First-principles data

| compound | symmetry | case | functional | remark | result |
|---|---|---|---|---|---|
| a-InZnO (In:Zn = 1:1) | - | O atom (bonded to 3 In and 1 Zn; 2.93 Å from the defect) at interstitial H (charge -1; as H on metal; nearest metals Zn at 1.6 Å, In at 1.9 Å, Zn at 2.2 Å, In at 3.2 Å and In at 3.2 Å) | r²SCAN | not checked against measurements; a learned potential made the glass; usually not the lowest form at this charge; without the cell's charged background, about 0.2 eV higher per unit of positive charge; with the core hole its sign may differ | ΔE_B(O 1s, initial state) with respect to the pristine-film O average 0.01 eV; initial-state ΔBE(O 1s) vs. the same atom without the defect -0.14 eV |
| Ge(100)-(2×1):H with one H bonded to each Ge of every dimer | - | band of the wag of CH2 bonded to C and N (mixed with the umbrella of CH3 bonded to C; one mode per cell) at the reacting site after the step Ge-H* + Hf(NEtMe)4 → Ge-NEtMe* + HfH(NEtMe)3, 1.3 nm² cell | r²SCAN+rVV10 | the product may have lower forms | assigned motion's contribution to the vibrational band 61 % |
| a single Bi adatom at a B step (with a triangular microfacet) of Au(111) | - | - | transition-state theory on RPBE with r²SCAN+rVV10's prefactor | the same calculation in r2SCAN+rVV10 missed its lab check on barriers | hop frequency per pathway on the terrace at 25 °C 6.1e+10 s⁻¹ |
| bare AlN(10-10) | - | surface Al atom (bonded to 3 N, and to N of the adsorbate; level with the adsorbate-free surface's top heavy atom; one of 2 alike) beside the adsorbed product of the step N2H4 → NHNH2* + H* (N2H4 dissociates at a bond to H), coverage 1.08 per nm² | PBEsol ΔSCF on r²SCAN+rVV10 geometries | its lab check passed, but had no case like this; its calibration, in a metal, may not carry over; the product may have lower forms | E_B(Al 2p3/2) (adsorbate-free surface E_vac = 0, calibrated to one experimental line) 77.76 eV |
| (Zn, Ge)-codoped GaN in the rocksalt structure (4.17% and 4.17% of cation sites, respectively) | - | stress-free, one quasi-random Ga44Zn2Ge2N48 cell | r²SCAN+rVV10 | not checked against measurements | a 4.213 Å |
| RuO2 | P42/mnm | S trapped at a vacancy of O | RPBE on rescaled r²SCAN geometries | not checked against measurements; run without spin, though r2SCAN would give the crystal moments | log10 of the vacancy concentration per host atom required to trap 50% of the S at 100 °C -58.8; log10 of the vacancy concentration per host atom required to trap 50% of the S at 400 °C -32.8; log10 of the vacancy concentration per host atom required to trap 50% of the S at 800 °C -20.7 |
| luzonite Ga0.75Al0.25As | - | boron interstitial, an ordered alloy | HSE06 | a lower state may be missing; this method missed its lab check | (+1/−1) defect level above the top of the valence band 1.18 eV; (+1/−1) defect level below the bottom of the conduction band 0.49 eV |
| 4H-carborundum | - | aluminum-boron pair (Al(Si)–B(Si)), 4H polytype, charge -1, spin 1/2, on the hexagonal site of Si and the quasi-cubic site of Si, about Cs symmetry | r²SCAN on HSE06 geometries | - | summed spin population Σρ(Al) 0.01 electrons; summed spin population Σρ(B) 0.00 electrons; summed spin population Σρ(C) 0.95 electrons; summed spin population Σρ(Si) 0.04 electrons |